Calculated properties

formula & symmetry & case & functional & remark & result \\
\hline
PuNF & P4/nmm & - & hybrid DFT (HSE06) & - & theoretical band-gap energy 1.7 eV \\
WMoS$_4$ & P$\bar{3}$m1, trigonal & hole transport & HSE06 + spin-orbit coupling & - & maximum PF/τ at 300 K with a Seebeck coefficient of at least 100 μV/K in magnitude 2.4 ×10¹⁰ W/(m K² s); maximum PF/τ at 600 K with a Seebeck coefficient of at least 100 μV/K in magnitude 8.1 ×10¹⁰ W/(m K² s); maximum PF/τ at 900 K with a Seebeck coefficient of at least 100 μV/K in magnitude 22 ×10¹⁰ W/(m K² s) \\
rhombohedral Bi$_2$Te$_3$ (0001)/orthorhombic Au$_2$O$_3$ (010) & - & - & r2SCAN+rVV10 with HSE06 band edges & - & valence band step from Au$_2$O$_3$ to Bi$_2$Te$_3$ 0.72 eV; conduction band step from Au$_2$O$_3$ to Bi$_2$Te$_3$ -1.67 eV \\
Fe$_5$ZnGa$_2$ & I4/mmm, tetragonal & - & r2SCAN + spin-orbit coupling & - & magneto-crystalline anisotropy energy density K$_{MCA}$ -0.17 MJ/m³; magneto-crystalline anisotropy energy E$_{MCA}$ -0.021 meV per magnetic atom \\
SrCa$_2$Al$_2$ & C2/m, monoclinic & - & DFT (r2SCAN) & - & ħω_p 2.05 eV; √⟨v_F²⟩ 2.88 ×10⁵ m/s; ρλ 36.5 ×10⁻¹⁶ Ω m²; plasma frequency along the direction where it is lowest 1.90 eV; largest intraband plasma frequency 2.23 eV; best-axis ρλ 31.9 ×10⁻¹⁶ Ω m² \\
Ca$_2$Ti$_3$O$_8$ & C2/m, monoclinic & Al-for-Ti substitution, site 2a at 0 0 0, in the growth that favours it most & r2SCAN with HSE06 band edges & further charges may be stable & defect formation energy at mid-gap 0.79 eV \\
Fe2RhPd & P4/mmm & - & DFT (r2SCAN) & - & universal anisotropic index 0.75 \\
NaBeB$_3$O$_6$ & Pna2$_1$, orthorhombic & hole transport & r2SCAN + spin-orbit coupling & The holes are so heavy that they may hop rather than move in bands, which the calculation assumes & max. power factor/τ (T = 300 K) 7.9 ×10¹⁰ W/(m K² s); max. power factor/τ (T = 600 K) 7.2 ×10¹⁰ W/(m K² s) \\
alpha-vanadium pentoxide & Pmmn, orthorhombic & Nb-for-vanadium substitution, in the growth that favours it most & r2SCAN+rVV10 with HSE06 band edges & further charges may be stable & defect formation energy at the valence band maximum (q = +4) -1.46 eV; defect formation energy at the valence band maximum (q = +3) -1.90 eV; defect formation energy at the valence band maximum (q = +2) -1.03 eV; defect formation energy at the valence band maximum (q = 0) 0.71 eV \\
NiAu3As8 & R-3 & 197Au Mössbauer spectrum & DFT (r2SCAN) & - & ΔE$_Q$(Au) -0.23 mm/s; zz component of the Au electric-field-gradient tensor in its principal axis system -2.16 ×10²¹ V/m²; quadrupole asymmetry parameter for gold 0.35 \\
Pt2AuIn & P4/mmm & 197Au Mössbauer spectrum & DFT (r2SCAN) & - & ΔE$_Q$(Au) -1.56 mm/s; zz component of the Au electric-field-gradient tensor in its principal axis system -14.7 ×10²¹ V/m²; quadrupole asymmetry parameter for gold 0.00 \\
Fe$_2$Ni$_9$Ir & P4/mmm, tetragonal & 193Ir Mössbauer spectrum & DFT (r2SCAN) & - & ΔE$_Q$(Ir) -0.90 mm/s; zz component of the Ir electric-field-gradient tensor in its principal axis system -5.82 ×10²¹ V/m²; quadrupole asymmetry parameter for iridium 0.00 \\
VPd$_{14}$Al & P4/mmm, tetragonal & - & r2SCAN + spin-orbit coupling & - & orbital magnetic moment of vanadium with spins along the a axis 0.012 Bohr magnetons \\
Mg$_4$Pd$_5$Au$_4$ & I4/m, tetragonal & - & DFT (r2SCAN) & - & magnitude of e²qQ/h at the Au site 132 MHz; frequency of the uppermost Au NQR line 70.1 MHz \\
Mn$_2$Rh$_9$Ir & P4/mmm, tetragonal & - & r2SCAN + spin-orbit coupling & - & magneto-crystalline anisotropy energy density K$_{MCA}$ -0.27 MJ/m³; magneto-crystalline anisotropy energy E$_{MCA}$ -0.14 meV per magnetic atom \\
YMn₂Pd₉ & P4/mmm & - & r2SCAN + spin-orbit coupling & - & m$_L$(Mn) with spins along the c direction 0.013 Bohr magnetons; orbital magnetic moment of manganese with spins along the a axis 0.012 Bohr magnetons \\
Zr$_2$OsPtBi$_2$ & I$\bar{4}$2d, tetragonal & - & DFT (r2SCAN) & - & zz component of the Os electric-field-gradient tensor in its principal axis system 0.95 ×10²¹ V/m²; quadrupole asymmetry parameter for osmium 0.00 \\
CaBi$_2$O$_4$ & C2/c, monoclinic & hole transport & hybrid DFT (HSE06) & - & Seebeck coefficient (1e+18 cm⁻³ doping, 300 K) 653 μV K⁻¹; Seebeck coefficient (1e+19 cm⁻³ doping, 300 K) 455 μV K⁻¹; Seebeck coefficient (1e+20 cm⁻³ doping, 300 K) 263 μV K⁻¹; Seebeck coefficient (1e+21 cm⁻³ doping, 300 K) 94 μV K⁻¹ \\
Cu$_2$NiBr$_8$ & P$\bar{1}$, triclinic & - & r2SCAN+U+rVV10 shifted to the HSE06 gap & - & n$_∞$ 2.50; high-frequency dielectric constant ε$_∞$ 6.53; real refractive index (589 nm) 2.39; Δn (long-wavelength limit) 1.265; optical anisotropy Δn (589 nm) 1.385; direct absorption edge (α = 1 μm⁻¹) 1.76 eV \\
YAuGa$_3$ & I4mm, tetragonal & 197Au Mössbauer spectrum & DFT (r2SCAN) & - & ΔE$_Q$(Au) -1.14 mm/s; zz component of the Au electric-field-gradient tensor in its principal axis system -10.7 ×10²¹ V/m²; quadrupole asymmetry parameter for gold 0.00 \\
Y$_2$AuGa$_3$ & Cm, monoclinic & - & DFT (r2SCAN) & - & zz component of the Au electric-field-gradient tensor in its principal axis system 18.6 ×10²¹ V/m²; quadrupole asymmetry parameter for gold 0.56; magnitude of e²qQ/h at the Au site 246 MHz; frequency of the uppermost Au NQR line 129 MHz \\
Sr$_3$TiIrO$_7$ & I4mm, tetragonal & - & DFT (r2SCAN) & - & zz component of the Ir electric-field-gradient tensor in its principal axis system -10.4 ×10²¹ V/m²; quadrupole asymmetry parameter for iridium 0.00 \\
Sc4Ir3Pt & R-3m & - & DFT (r2SCAN) & - & zz component of the Pt electric-field-gradient tensor in its principal axis system -0.65 ×10²¹ V/m²; quadrupole asymmetry parameter for platinum 0.00 \\
Sr$_5$O(PO$_4$)$_3$ & P6$_3$/m, hexagonal & at 300 K & DFT (r2SCAN) & - & a-axis lattice thermal conductivity 1.2 W/(m K); b-axis lattice thermal conductivity 1.2 W/(m K); lattice thermal conductivity along the c axis 1.3 W/(m K) \\